{"compound": "AlMe3 adsorbed on bare rutile SnO2(110)", "system": "molecularly adsorbed at 0.78 per nm²", "method": "r2SCAN+rVV10", "remark": "not checked against measurements; the gap nearly closes, so it's sensitive to the cell and method; depends on the slab's thickness; at best metastable, as a reacted form is lower in r2SCAN+rVV10", "adsorption energy relative to ½ Al2Me6 [eV]": -1.30}
{"compound": "one oxygen atom introduced into the amorphous Ir45Ta55 structure", "system": "over-barrier hopping only, averaged over simulation cells", "method": "PBEsol + harmonic transition-state theory on rescaled r2SCAN geometries and vibrations", "remark": "not checked against measurements; a site's energy may be too low, if the glass itself settled; for H in metallic glasses such barriers are mostly above the measured ones; a learned potential made the glass; may be off by several orders of magnitude", "common logarithm of the diffusion coefficient D (m² s⁻¹) at 25 °C": -40.3, "common logarithm of the diffusion coefficient D (m² s⁻¹) at 100 °C": -33.5, "common logarithm of the diffusion coefficient D (m² s⁻¹) at 400 °C": -21.5}
{"compound": "Si2ON2", "space_group": "Cmc21", "system": "As on N's site", "method": "DD-RSH-CAM", "zero-phonon transition energy for electron capture by the q = +1 defect [eV]": 6.20, "relaxation energy for electron capture in charge state +1 [eV]": 1.09, "average phonon energy for electron capture in charge state +1 [meV]": 75, "lower bound on the electron–phonon coupling strength (Huang–Rhys S) for electron capture at defect charge +1": 14.6, "classical energy barrier to non-radiative electron capture by the defect in charge state +1 [eV]": 5.99, "E_em (radiative e⁻ capture, initial charge +1) [eV]": 5.11}
{"compound": "isolated TiO2(100) slab of 8 cation layers cleaved from bulk anatase (I41/amd)", "system": "under -2% biaxial strain, clean surfaces", "method": "r2SCAN+rVV10", "remark": "not checked against measurements; the k-mesh can miss a band edge", "IP (average of both sides) [eV]": 7.38, "mean electron affinity of the two faces [eV]": 4.76, "calculated E_gap (counting any surface states) [eV]": 2.61}
{"compound": "a-InGaZnO4 (cooling rate 270 K/ps)", "system": "In atom (bonded to 5 O; to 6 O without the defect; 2.62 Å from the defect) at an O vacancy (charge +2; the missing O was bonded to 1 In, 1 Ga and 1 Zn; nearest metals In at 2.6 Å, Zn at 2.7 Å, Zn at 2.8 Å, Ga at 2.9 Å and In at 3.1 Å)", "method": "r2SCAN", "remark": "such values missed their lab check, which had only other elements; a learned potential made the glass; includes a lasting rearrangement of the glass", "QCC C_Q for In-115 [MHz]": 304, "quadrupole asymmetry parameter η": 0.40}
{"compound": "wurtzite BeO", "space_group": "P63mc", "system": "As substituting for O (AsO), growth conditions chosen to minimise the dopant's formation energy, chemical potentials of -0.3 eV (As) and -5.85 eV (O) referenced to the elements", "method": "r2SCAN with HSE06 band edges", "remark": "an unsure finite-size correction; not converged with the cell's size; not checked against measurements", "charge-state +5 formation energy (E_F at the VB maximum) [eV]": -6.13}
{"compound": "gaseous CoCl3", "system": "name: cobalt trichloride", "method": "ωB97X-D3(BJ)", "Hirshfeld atomic charge of Co [e]": 0.41, "Hirshfeld partial charge on each chlorine atom [e]": -0.14, "Hirshfeld spin population ρ_spin(Co)": 2.92, "Hirshfeld spin population per Cl atom": 0.36}
{"compound": "a free-standing (-101) film of 8 cation layers cut from monoclinic (P21/c) HfO2", "system": "with 1 H2O taken up on each face per 35 Å² cell", "method": "one-shot HSE06 on r2SCAN+rVV10 orbitals and geometries", "remark": "not checked against measurements; sensitive to the arrangement of H; the k-mesh can miss a band edge", "electron affinity measured from the bulk E_C to the mean of the two surface vacuum levels [eV]": 1.97}
{"compound": "reaction of WOF4 with Si2H6 to form WO(SiH3)F3 and SiH3F in the gas phase", "method": "ωB97X-D3(BJ)", "transition-state entropy at 298 K and 1 bar (relative to the separated reactants, singlet path) [J/(mol K)]": -150.5, "zero-point contribution to the transition-state enthalpy (relative to the separated reactants, singlet path) [kJ/mol]": 4.3}
{"compound": "one Mo atom on free-standing graphene with a divacancy whose 4 rim atoms are replaced by N and O in turn", "method": "r2SCAN+rVV10", "remark": "this method missed its lab check; a lower state that displaces an atom of the sheet isn't counted", "−ΔE_ads at the most stable site, relative to the free atom [eV]": 4.04, "energy change on moving one Mo atom from the bulk to its most stable site [eV]": 1.95, "ΔE at the most stable site, relative to an adatom on the defect-free sheet [eV]": -3.74}
{"compound": "amorphous SiO2 with 4.1 OH/nm²", "system": "reaction O-H* + HfCl4 → O-HfCl3* + HCl at a full inhibitor layer of 2,2,6,6-tetramethyl-3,5-heptanedione (enol) (bound by Hthd + OH* → C11H19O2* + H2O; 1.4 per nm²), less one molecule per cell,, supercell area of 1.45 nm²", "method": "ωB97M-V//r2SCAN+rVV10", "remark": "not checked against measurements; one patch of a glass that a learned potential made; the slab has a lower form", "transition-state level, with the zero of energy at the separated reactants [eV]": -0.98, "activation energy E_a referenced to the adsorbed state [eV]": 0.59, "increase in TS energy caused by the inhibitor, relative to the uninhibited surface, each at its best site [eV]": -0.26, "adsorbed-product state energy with respect to the isolated reactants [eV]": -1.12, "ΔE, separated reactants → separated products [eV]": -0.77}
{"compound": "isolated neutral Ge–Hg diatomic system", "system": "lowest state found, referenced to the free atoms", "method": "scalar-relativistic MP2", "remark": "not checked against measurements", "interaction energy at a separation of 1.5 Å [eV]": 21.55, "interaction energy at a separation of 1.6 Å [eV]": 13.55, "interaction energy at a separation of 1.8 Å [eV]": 5.026, "interaction energy at a separation of 2 Å [eV]": 1.446, "interaction energy at a separation of 2.2 Å [eV]": 0.056, "interaction energy at a separation of 2.4 Å [eV]": -0.380}
{"compound": "bixbyite In2O3", "space_group": "Ia-3", "system": "Au migration by the interstitial mechanism, path: the lowest for long-range travel, charge +1", "method": "r2SCAN", "remark": "not checked against measurements", "diffusion barrier [eV]": 0.99, "migration volume ΔV_m = ∂E_m/∂P [Å^3]": 4.5, "strain derivative of the migration barrier for biaxial strain in the (001) plane (tensile positive), minimum over orientations [meV/%]": -111, "highest slope of migration energy vs. tensile biaxial strain in the (001) plane among hop orientations [meV/%]": 12, "minimum strain derivative of the migration barrier over orientations, uniaxial stress along [110] (tensile strain positive) [meV/%]": -83, "largest (most positive) strain coefficient of the migration energy among orientations, under uniaxial tension along [110] [meV/%]": 46}
{"compound": "gas-phase dissociation Ge(dmamp) → Ge + dmamp", "system": "dmamp: 1-dimethylamino-2-methyl-2-propoxo", "method": "PBE0-D3(BJ)//ωB97X-D3(BJ)", "remark": "not checked against measurements; an atom's spin-orbit lowering may be too small", "bond dissociation energy D_0 [eV]": 4.14}
{"compound": "substitutional Pt on the Ti site 4.2 Å below the Si-terminated C49-TiSi2(021) surface", "system": "axes a < c < b", "method": "BEEF-vdW on rescaled rev-vdW-DF2 geometries", "remark": "the same calculation in rev-vdW-DF2 missed its lab check on pure metals; the real surface would probably be partly covered by its own adatoms", "ΔE_sub (Pt from Pt(s), Ti to Ti(s)) [eV]": 2.60, "segregation energy ΔE_seg referenced to a like site 4.5 Å beneath the surface (negative values favour this site) [eV]": 0.09}
{"compound": "aqueous oxidation of the Si-H bond of Si(SiH3)(NH2)(OH)-H (a cluster model of silicon with nitrogen) by H2O2", "system": "multistep oxidation in 1 M etchant with 3 extra explicit solvent waters", "method": "ωB97M-V/C-PCM//B3LYP-D4", "remark": "this method missed its lab check; probably too high, as this functional overestimates saddles with a long O-O bond", "Gibbs energy of the third transition state relative to the separated reactants (H-O forms, Si-H breaks, O-O breaks and 2 H transfers, 25 °C) [kJ/mol]": 76.7}
{"compound": "amorphous phase of In-Ga-Zn-O with 1:2:1 cation stoichiometry", "system": "O atom (bonded to 1 In, 2 Ga and 1 Zn; 2.51 Å from the defect) at an O vacancy holding one H (charge -1; as H on metal; the missing O was bonded to 1 Ga and 3 Zn; nearest metals Zn at 1.7 Å, Zn at 1.8 Å, Zn at 2.3 Å, Ga at 2.8 Å and In at 3.5 Å)", "method": "r2SCAN", "remark": "not checked against measurements; a learned potential made the glass; metals trap two of the electrons, and in HSE06 such forms are almost never as stable as charge +1; without the cell's charged background, about 0.2 eV higher per unit of positive charge; with the core hole its sign may differ", "initial-state ΔBE(O 1s) vs. the O mean in the defect-free film [eV]": 0.26, "initial-state chemical shift of the O 1s XPS binding energy from the same atom's defect-free value [eV]": 0.65}
{"compound": "bare Cu(111) surface", "system": "reaction C3H7Cl2Si* + H2 → C3H8Cl2Si + H* at a full inhibitor layer of trichloro(propyl)silane (bound by Si(nPr)Cl3 → SiC3H7Cl2* + Cl*; 2.0 per nm²), supercell area of 1.48 nm²", "method": "r2SCAN+rVV10", "remark": "this method missed its lab check on layers' densities and losses", "transition-state level, with the zero of energy at the separated reactants [eV]": 0.51, "highest energy barrier from a minimum lying on the path itself [eV]": 0.61, "adsorbed-product state energy with respect to the isolated reactants [eV]": 0.06, "ΔE, separated reactants → separated products [eV]": 0.99, "energy required to desorb the gaseous product [eV]": 0.92}
{"compound": "isolated neutral Ga–Se diatomic system", "system": "lowest electronic state found, head-on collision, vs. center-of-mass energy", "method": "scalar-relativistic r2SCAN", "remark": "not checked against measurements", "r_min at 1 eV [angstrom]": 1.679, "r_min at 3 eV [angstrom]": 1.614, "r_min at 10 eV [angstrom]": 1.470, "r_min at 30 eV [angstrom]": 1.270, "r_min at 100 eV [angstrom]": 1.016, "r_min at 300 eV [angstrom]": 0.802}
{"compound": "the second transition state in the aqueous cleavage of the V-O bond of VO(OH)2-OVO(OH)2 (a cluster model of V2O5) by HF", "system": "3 further explicit waters, etchant at 1 mol/L, a path on which the metal first binds the new group; at this point: V-O breaks", "method": "ωB97M-V/SMD//B3LYP-D4", "Wiberg bond order (WBO) of the vanadium–oxygen bond to the leaving group": 0.10, "IAO partial charge of the central V [e]": 1.48, "IAO atomic charge on the departing O atom [e]": -0.70}
{"compound": "an isolated pair of neutral O and W atoms", "system": "lowest electronic state found, relative to the separate atoms", "method": "scalar-relativistic LDA", "remark": "not checked against measurements", "interaction energy at a separation of 0.5 Å [eV]": 860.1, "interaction energy at a separation of 0.6 Å [eV]": 466.2, "interaction energy at a separation of 0.7 Å [eV]": 256.1}
{"compound": "dissociative electron attachment to gas-phase S(O)H yielding H⁻ and SO", "method": "B2GP-PLYP-D3(BJ)//ωB97X-D3(BJ)", "remark": "not checked against measurements", "E_th (thermochemical, 0 K) [eV]": 1.83}
{"compound": "Cu2O(100) with a bridging OH density of 5.6 nm⁻², as a model of the native oxide on Cu", "system": "reaction [C2H5O]* + HfCl4 → Cl* + [C2H5O]HfCl3 at a full inhibitor layer of ethanol (bound by EtOH + OH* → C2H5O* + H2O; 5.6 per nm²), less one molecule per cell,, supercell area of 1.43 nm²", "method": "r2SCAN+rVV10", "remark": "not checked against measurements; in the adsorbed product the ligand only bridges to the surface; other bonds change too", "adsorbed-product state energy with respect to the isolated reactants [eV]": -0.70}
{"compound": "reaction AlH(N(CH3)2)2* → Al(N(CH3)2)2* + H* on Al-terminated γ-TiAl(110)", "method": "optB88-vdW//rev-vdW-DF2", "remark": "the same calculation in rev-vdW-DF2 missed its lab check", "activation energy (E_a) relative to the adsorbed reactant state [eV]": 0.30, "E_a,app (from the gas-phase reactant) [eV]": -2.56}